DFT results

* hydroxyl-covered m-HfO$_2$(-111) with terminal OH at 2.3/nm², bridging OH at 2.3/nm² and H$_2$O at 2.3/nm², F atom (bonded to Hf of the surface; accepting an H bond from O) of reacted XeF2 (split into Xe (with no bond to the surface) and 2 × F (on Hf)), surface concentration Γ = 0.76 nm⁻²: PBEsol ΔSCF on r2SCAN+rVV10 geometries (remark: its lab check passed, but had no case like this; other products may be lower) binding energy E$_b$ of the fluorine 1s level with respect to the vacuum level of the surface without adsorbates (calibrated to one measured line) 688.51 eV